Calculated properties

Formula & Case & Theory & Remark & Result \\
\hline
vitreous HfSiO4 & reaction Hf-O + H2 → Hf-H + H-O of one molecule with one Hf-O bond, one typical bond, r = 2.06 Å, θ(Hf–O–Hf) = 111°/115° to it, nearest neighbors of attacked Hf: 6 O, of leaving O: 3 Hf & r2SCAN on r2SCAN+rVV10 geometries & the same calculation in r2SCAN+rVV10 missed its lab check on reaction energies; a learned potential made the glass; other bonds change too; the search is unsure in glasses with a metal; the attacked bond doesn't fully break & reaction energy (from the free gas and the empty glass, negative if favourable) 1.35 eV \\
α-cristobalite-type SiO2(101) with a surface fluorine concentration of 4.9 × 10¹⁸ atoms m⁻² & surface F atom (bonded to Si, and to Al of the adsorbate; 0.5 Å below the adsorbate-free surface's top heavy atom) beside intact adsorbed AlMe2Cl, surface coverage 0.61 nm⁻² & HSE06 ΔSCF on r2SCAN+rVV10 geometries & its lab check passed, but had no case like this & core-level F 1s binding energy (from the vacuum level of the adsorbate-free surface, calibrated to one measured line) 694.13 eV \\
amorphous indium gallium zinc oxide with an atomic ratio of In:Ga:Zn = 1:3:6 & Ga atom (bonded to 4 O; 3.58 Å from the defect) at interstitial H (charge -1; as a hydroxyl; nearest metals Zn at 2.5 Å, Ga at 2.5 Å, In at 2.6 Å, Zn at 2.6 Å and Zn at 2.9 Å) & HSE06 on r2SCAN geometries & such values missed their lab check; a learned potential made the glass; metals trap two of the electrons, and in HSE06 such forms are almost never as stable as charge +1; includes a lasting rearrangement of the glass & quadrupole coupling C_Q of ⁷¹Ga -12.1 MHz \\
hydrogenated amorphous carbon (a-C:H) with 36% H (modelled as C96H54) & one HF molecule & transition-state theory on r2SCAN+rVV10 & not checked against measurements; the glass is a bond-switching model; uncertain by an order of magnitude or more; a real film may be far more permeable & log10 of the permeability in mol/(m s Pa) (dilute gas, 200 °C, median over 5 cells) -22.0; log10 of the permeability in mol/(m s Pa) (dilute gas, 400 °C, median over 5 cells) -19.8 \\
homogeneous gas-phase silylation step YCl3 + SiH4 → Y(SiH3)Cl2 + HCl & - & ωB97M-V//ωB97X-D3(BJ) & not checked against measurements; the saddle lies below the separated products & activation enthalpy at 298 K (from separated reactants, singlet path) 165.2 kJ/mol \\
gaseous Ni(CO)4 & name: tetracarbonylnickel & binary-encounter-Bethe (BEB) theory on Hartree-Fock orbitals with an ωB97M-V threshold & not checked against measurements; its ionization threshold is unsure; Hartree-Fock's electronic state may differ from DFT's & electron-impact ionization rate coefficient (Maxwellian electrons, kT = 2 eV) 3.1e-16 m³/s; electron-impact ionization rate coefficient (Maxwellian electrons, kT = 3 eV) 1.9e-15 m³/s; electron-impact ionization rate coefficient (Maxwellian electrons, kT = 5 eV) 1.2e-14 m³/s; electron-impact ionization rate coefficient (Maxwellian electrons, kT = 10 eV) 6.6e-14 m³/s \\
amorphous Al2O3 with 7.2 OH per nm², carrying the product of MoF6 → MoF5* + F* (with one of the surface's O pulled off it and onto the Mo in the product's settled form, so that the unit has no bond to the surface) & H2 adsorbed, 1.11 nm² slab cell, gas phase at 10 Pa & transition-state theory on HSE06-D3(BJ)//r2SCAN+rVV10 & not checked against measurements; one patch of a glass that a learned potential made; the precursor's own reaction is doubtful; the slab has a lower form & log10 of the equilibrium fractional coverage by the intact molecule, ignoring reactions (250 °C) -8.1 \\
low-density a-InGaZnO4 model with ρ = 5.24 g·cm⁻³ & Zn atom (bonded to 4 O; 3.59 Å from the defect) at interstitial H (charge -1; as a hydroxyl; nearest metals Ga at 2.4 Å, Zn at 2.5 Å, Ga at 3.1 Å, Ga at 3.6 Å and Zn at 3.6 Å) & HSE06 on r2SCAN geometries & such values missed their lab check; a learned potential made the glass; it may ionize in a larger cell; metals trap two of the electrons, and in HSE06 such forms are almost never as stable as charge +1; includes a lasting rearrangement of the glass & quadrupole coupling C_Q of ⁶⁷Zn 22.3 MHz \\